Simulation summary

## SrBiO2I (Cmcm)
HSE06 with spin-orbit coupling results
calculated band gap: 3.7 eV

## sodium hexafluorophosphate (NaPF6) (F-43m)
PBE0 results
calculated band gap: 10.6 eV

## Mn2Ba2GeSb3 (Imm2)
DFT-r2SCAN results
calculated band gap: 0.0 eV

## BiSbTe2Se (R-3m)
r2SCAN+D4 results
calculated band gap: 0.3 eV

## CsAs4O6F (C2/m)
r2SCAN+rVV10 results
calculated band gap: 3.6 eV

## Zn2Ni2Mn (R-3m)
DFT-r2SCAN results
calculated band gap: 0.0 eV

## LiMnScSe3 (P6322)
r2SCAN+rVV10 results
calculated band gap: 0.9 eV

## ReMn3N4 (Cmcm)
DFT-r2SCAN results
calculated band gap: 0.0 eV

## InKI2 (P4/mmm)
DFT-HSE06 results
calculated band gap: 2.1 eV

## PNH3Cl3 (Cm)
DFT-r2SCAN results
calculated band gap: 3.6 eV

## MoNa3O3F3 (R3)
DD-r2SCANH with spin-orbit coupling results
calculated band gap: 8.1 eV

## caesium hexafluoroantimonate (CsSbF6) (R-3)
DFT-HSE06 results
calculated band gap: 7.8 eV

## cubic CsClO4 (F-43m)
DFT-HSE06 results
calculated band gap: 7.3 eV

## MgSiF6·2H2O (P-1)
r2SCAN+rVV10 results
calculated band gap: 6.9 eV

## AuRb2Br (P4/mmm)
DFT-HSE06 results
calculated band gap: 1.9 eV

## CdEu (Pm-3m)
DFT-r2SCAN results
calculated band gap: 0.0 eV

## celestine (strontium sulphate)
GW (G0W0@r2SCAN) results
calculated band gap: 9.6 eV

## Cu7Bi2S7 (Cm)
DFT-r2SCAN results
calculated band gap: 0.0 eV

## K2Te7 (R-3)
DFT-HSE06 results
calculated band gap: 1.0 eV

## MoFeO5 (P-1)
r2SCAN+U results
calculated band gap: 1.1 eV

## ZnLu2Se4 (Fd-3m)
HSE06 with spin-orbit coupling results
calculated band gap: 0.9 eV

## Sn2CsI5 (I4/mcm)
DFT-HSE06 results
calculated band gap: 2.1 eV

## SnCrCs2Cl6 (C2/c)
r2SCAN+U+rVV10 results
calculated band gap: 2.2 eV

## KBS2O8 (C2)
DFT-HSE06 results
calculated band gap: 7.4 eV